- amorphous In-Ga-Zn oxide (In:Ga:Zn = 3:1:2), Ga atom (bonded to 4 O; 3.59 Å from the defect) at interstitial H (charge +1; as a hydroxyl; nearest metals In at 2.6 Å, In at 2.7 Å, Ga at 2.9 Å, In at 3.0 Å and Ga at 3.1 Å): r2SCAN (remark: such values missed their lab check; a learned potential made the glass) ⁷¹Ga quadrupolar coupling constant C_Q 10.7 MHz, quadrupole asymmetry parameter η 0.85
- aqueous cleavage of the Hf-O bond of Hf(OH)3-OZr(OH)3 (a cluster model of doped or mixed HfO2) by H3PO4, 3 further explicit waters, etchant at 1 mol/L, a path on which the metal first binds the new group: LC-ωPBE-D3(BJ)/SMD//B3LYP-D4 (remark: this method missed its lab check; includes the metal's uptake of water; the metal may hold too few waters; forms with a further bridge, which can be much lower, were left out) relative Gibbs energy of the pre-reactive complex (25 °C, separated reactants as zero) -64.9 kJ/mol, Gibbs free energy of the first transition state (Hf-O bond formation) relative to the separated reactants at 25 °C -60.1 kJ/mol, ΔG of the first intermediate (bond unbroken, new non-aqua ligand on the metal) vs. separated reactants at 25 °C -124.4 kJ/mol, Gibbs free energy of the second transition state (H transfer) relative to the separated reactants at 25 °C -101.9 kJ/mol, Gibbs free energy change at 25 °C from the separated reactants to the second intermediate, with the bond intact and a new non-water ligand on the metal center -129.8 kJ/mol, TS3 free energy referenced to the free reactants (Hf-O bond making, 25 °C) -119.9 kJ/mol
- indium zinc oxide (amorphous, 5 In per 1 Zn), O atom (bonded to 4 In; 2.69 Å from the defect) at interstitial H (charge -1; as H on metal; nearest metals In at 1.9 Å, In at 2.0 Å, In at 2.2 Å, In at 3.2 Å and Zn at 3.3 Å): HSE06 on r2SCAN geometries (remark: such values missed their lab check; a learned potential made the glass; usually not the lowest form at this charge) ¹⁷O quadrupolar coupling constant C_Q 2.60 MHz
- bare Mo(110) slab, MoO2Cl2 adsorbed on a full inhibitor layer of butylamine (bound by BuNH2 → C4H10N* + ½ H2; 5.9 per nm²), 1.54 nm² cell, gas at 10 Pa: transition-state theory on r2SCAN+rVV10 (remark: not checked against measurements; it binds more strongly between the inhibitors; the adsorbed precursor is ionized, so this holds only at about one per cell; with estimated vibrations) log10(equilibrium coverage) of the molecularly adsorbed species at 400 °C, as a fraction of sites and with reactions neglected -7.9
- amorphous In-Zn oxide (In:Zn = 1:1), O atom (neighbours Zn at 1.96 Å (which has 4 O), Zn at 2.02 Å (4 O), In at 2.26 Å (5 O), In at 2.27 Å (6 O); 2.52 Å from the defect) at an O vacancy (charge +2; the missing O was bonded to 2 In and 1 Zn; nearest metals In at 2.1 Å, Zn at 2.2 Å, In at 2.3 Å, Zn at 2.9 Å and In at 2.9 Å), 1 eV broadening, energy scale calibrated to ZnO's measured peak: r2SCAN with half a core hole (remark: not checked against measurements; a learned potential made the glass) O K-edge XAS peak cross-section (1st of 3 peaks) 1.05 Mb, O K-edge XANES peak height (absolute cross section, 2nd of 3 peaks) 1.17 Mb, O K-edge absorption cross section at the 3rd of 3 peaks 0.44 Mb
- amorphous In-Ga oxide (In:Ga = 3:1), O atom (bonded to 3 In and 1 Ga; 3.69 Å from the defect) at interstitial H (charge +1; as a hydroxyl; nearest metals Ga at 2.4 Å, In at 2.5 Å, Ga at 2.5 Å, In at 2.5 Å and In at 2.6 Å): r2SCAN (remark: such values missed their lab check; a learned potential made the glass; the structure isn't a minimum in HSE06) ¹⁷O quadrupolar coupling constant C_Q 2.84 MHz, quadrupole asymmetry parameter η 0.58
- substitutional Cl on the N site in the TiN(111)/orthorhombic Hf0.5Zr0.5O2/TiN(111) stack with 5.6 extra O atoms per nm², 0.9 Å inside the electrode from interface 1, at a site bonded to 6 Ti, 6.3×10¹³ per cm²: r2SCAN (remark: one site in one model) shortest bond distance from the Cl atom, to a neighboring Ti 2.33 Å, Bader charge on Cl -0.91 e
- hydrogenated amorphous silicon carbide (SiC:H) with 42% H (modelled as Si40C44H60), reaction Si-Si + H2O → Si-OH + H-Si of one molecule with one Si-Si bond, at one 2.31 Å bond picked as typical, with the attacked Si bonded to 1 H, 2 C and 1 Si, and the leaving Si to 2 C and 2 Si at angles of 103°, 113° and 114° to the bond: r2SCAN on r2SCAN+rVV10 geometries (remark: barely checked against measurements; the glass is a bond-switching model; other bonds change too; probably about 0.2 eV too low, to judge by coupled cluster on molecules) TS energy (relative to the isolated molecule and bare glass) 2.54 eV, activation energy relative to the molecule's lowest-energy state next to the bond 2.62 eV
- gas-phase reaction Pt(MeCp)(CH3)3 → Pt(CH3)2 + cyclo[C(CH3)CHCH(CH3)CHCH]: ωB97M-V//PBE0-D3(BJ) (remark: this method missed its lab check on main-group barriers) ΔH‡_298 (single step) 198.0 kJ/mol
- otherwise H-covered Si(001)-2×1, reaction SnH4(g) → SnH3* + H* (dissociative adsorption) at the two atoms of one dimer (bare Si and bare Si), 2.36 nm² cell: HSE06-D3(BJ)//r2SCAN+rVV10 with a CCSD(T) cluster correction (remark: r2SCAN+rVV10 missed its lab check on barriers; a lower path may exist) E_a from the adsorbed state 0.02 eV, transition-state energy relative to the separated reactants -0.50 eV, reverse activation barrier E_a(rev) 2.26 eV
- β-Si3N4 (space group P63/m), O at the N position paired with O at an interstitial site, charge 0, spin 1/2, on the N site with 3 Si at a mean 1.73 Å, about Cs symmetry, nucleus: N with 3 Si at 1.74 Å, 2.63 Å from the atom with the most spin: DD-PBE0 on HSE06 geometries ¹⁴N isotropic hyperfine coupling constant 0.38 MHz, ¹⁴N anisotropic hyperfine constant b (A∥ = a + 2b) 0.94 MHz, C_Q(¹⁴N) -2.66 MHz, spin-up minus spin-down electron count in the atom's Voronoi cell 0.012 electrons
- an isolated pair of neutral Ar and Co atoms, lowest electronic state found, relative to the separate atoms: scalar-relativistic r2SCAN (remark: not checked against measurements) V(r = 0.2 Å) 9216.0 eV, V(r = 0.25 Å) 5755.8 eV, V(r = 0.3 Å) 3740.4 eV, V(r = 0.35 Å) 2504.7 eV, V(r = 0.4 Å) 1740.2 eV, V(r = 0.45 Å) 1255.2 eV
- reaction Rh(chd)* + O* → Rh(cyclo[CH2CHCHCHCHCH])* + OH* on Rh(211), chd: 1,3-cyclohexadiene: RPBE//rev-vdW-DF2 activation energy relative to the separately adsorbed reactants 1.08 eV
- perovskite-type SrTiO3 in which zirconium replaces 1 of the titanium atoms in 4 formula units, (111) film at -2% biaxial strain, space group P1, pseudocubic axes a ≤ b ≤ c, single domain at 0 K and fixed strain: r2SCAN+rVV10 with PBEsol's Born charges and ε∞ (remark: this method missed its lab check; for one orientation of the dopants; the cell is polar, so this may be a frozen ferroelectric's response; omits the quantum motion that keeps real SrTiO3 non-polar) min. principal dielectric constant (static) 55.3, middle eigenvalue of the static dielectric tensor 180, static dielectric constant κ along the highest-permittivity principal axis 332
- *AlHI → *AlH + *I on the Al/Sc-terminated Al3Sc(111) facet: r2SCAN+rVV10//rev-vdW-DF2 (remark: this method puts whole depositions too far uphill) ΔE_r (each adsorbed species calculated separately) -0.20 eV
- Y5Ge3 (space group P63/mcm), r2SCAN structure: LAK + Boltzmann transport with a constant relaxation time (remark: the same calculation in r2SCAN missed its lab check on Hall coefficients for a constant mean free path) ordinary R_H at 295 K (H ∥ a, low-field limit, negative if electron-like) -14.8 ×10⁻¹⁰ m³/C, normal Hall coefficient at 295 K in a weak magnetic field parallel to c (negative for n-type conduction) -17.4 ×10⁻¹⁰ m³/C, orientationally averaged weak-field ordinary Hall coefficient at 295 K -15.6 ×10⁻¹⁰ m³/C